Formula, Symmetry, Theory, Remark, Result
cubic SrHfPb2O6, "F-43m, no. 216", HSE06, -, calculated energy gap 4.19 eV
ScVCu4Ga2, P4/mmm, MACE-MPA-0 (machine-learned potential), not the ground state; without LO-TO splitting, highest Γ-point phonon frequency 231 cm-1